Computed values

HSE06 gives Al on Hf's site next to interstitial H in monoclinic HfO2 (P21/c) (charge +1, spin 1/2, about C1 symmetry, nucleus: Hf with 7 O at 2.01 to 2.29 Å, 2.13 Å from the atom with the most spin) (remark: a lower, rearranged state exists; the isotropic part lacks core polarization) an isotropic ¹⁷⁷Hf hyperfine coupling a of -21.3 MHz and an axial ¹⁷⁷Hf hyperfine coupling b (A∥ = a + 2b) of -0.73 MHz.